[RPBE//rev-vdW-DF2] Cu(111) slab with a CH3O adsorbate layer, 0.9 nm² cell: average formation energy ΔE_form per adsorbed species at 1.1 adsorbates/nm², with gaseous CH4, H2O and H2 as references = 1.69 eV, average formation energy ΔE_form per adsorbed species at 3.3 adsorbates/nm², with gaseous CH4, H2O and H2 as references = 1.73 eV, average formation energy ΔE_form per adsorbed species at 4.4 adsorbates/nm², with gaseous CH4, H2O and H2 as references = 1.74 eV, average formation energy ΔE_form per adsorbed species at 5.5 adsorbates/nm², with gaseous CH4, H2O and H2 as references = 1.79 eV, average formation energy ΔE_form per adsorbed species at 6.7 adsorbates/nm², with gaseous CH4, H2O and H2 as references = 1.84 eV, average formation energy ΔE_form per adsorbed species at 7.8 adsorbates/nm², with gaseous CH4, H2O and H2 as references = 1.93 eV
[optB88-vdW//rev-vdW-DF2] an adlayer of atomic O on Si-terminated C49-TiSi2(021) (axes a < c < b), 1.36 nm² cell (remark: not checked against measurements; the surface itself rearranges; lies above a mixture of thinner and denser layers in rev-vdW-DF2; may be far too high, as forms that rebuild the surface were set aside): mean reaction energy per adsorbate for forming the adlayer from O2(g), at 13.3 nm⁻² = -3.76 eV
[r2SCAN+rVV10//rev-vdW-DF2] an adlayer of atomic Cl on Si-terminated hexagonal MoSi2(10-11), 1.07 nm² cell (remark: not checked against measurements; the surface itself rearranges): mean reaction energy per adsorbate for forming the adlayer from Cl2(g), at 5.6 nm⁻² = -2.15 eV, mean reaction energy per adsorbate for forming the adlayer from Cl2(g), at 7.5 nm⁻² = -2.07 eV, mean reaction energy per adsorbate for forming the adlayer from Cl2(g), at 9.4 nm⁻² = -1.93 eV
[optB88-vdW//rev-vdW-DF2] an adlayer of dmap on Ni/Si-terminated NiSi(111), 1.54 nm² cell, dmap: 1-dimethylamino-2-propoxide (remark: not checked against measurements; the surface itself rearranges; a forced packing, past saturation): average formation energy per adsorbate at a coverage of 5.2 nm⁻², relative to gas-phase CH4, H2O, NH3 and H2 = 4.42 eV
[r2SCAN+rVV10//rev-vdW-DF2] CHC(ads) on CoSi2(110), mixed Co–Si termination, 1.21 nm² cell (remark: not checked against measurements; the surface itself rearranges; at best metastable in rev-vdW-DF2): average formation energy per adsorbed species at 9.9 per square nanometre, relative to CH4 and H2 in the gas phase = 4.00 eV
[rev-vdW-DF2] Cp overlayer on the (111) face of rhodium, 1.01 nm² cell (remark: not checked against measurements): average formation energy per adsorbed species at 1.0 per square nanometre, relative to CH4 and H2 in the gas phase = 3.60 eV, average formation energy per adsorbed species at 2.0 per square nanometre, relative to CH4 and H2 in the gas phase = 3.71 eV, average formation energy per adsorbed species at 3.0 per square nanometre, relative to CH4 and H2 in the gas phase = 3.87 eV, average formation energy per adsorbed species at 4.0 per square nanometre, relative to CH4 and H2 in the gas phase = 4.30 eV
[r2SCAN+rVV10//rev-vdW-DF2] (10-11) face of ruthenium bearing a layer of surface-bound Me-amd, 1.59 nm² cell, Me-amd: N,N'-dimethylacetamidinate (remark: not checked against measurements): average formation energy ΔE_form per adsorbed species at 0.6 adsorbates/nm², with gaseous CH4, NH3 and H2 as references = 2.28 eV, average formation energy ΔE_form per adsorbed species at 1.3 adsorbates/nm², with gaseous CH4, NH3 and H2 as references = 2.39 eV, average formation energy ΔE_form per adsorbed species at 1.9 adsorbates/nm², with gaseous CH4, NH3 and H2 as references = 2.48 eV, average formation energy ΔE_form per adsorbed species at 2.5 adsorbates/nm², with gaseous CH4, NH3 and H2 as references = 2.55 eV, average formation energy ΔE_form per adsorbed species at 3.2 adsorbates/nm², with gaseous CH4, NH3 and H2 as references = 2.99 eV, average formation energy ΔE_form per adsorbed species at 3.8 adsorbates/nm², with gaseous CH4, NH3 and H2 as references = 3.23 eV
[r2SCAN+rVV10//rev-vdW-DF2] Ir(111) slab with a SiF adsorbate layer, 1.03 nm² cell (remark: at best metastable in rev-vdW-DF2; lies above a mixture of thinner and denser layers in rev-vdW-DF2): average formation energy ΔE_form per adsorbed species at 13.6 adsorbates/nm², with gaseous HF, SiH4 and H2 as references = -2.26 eV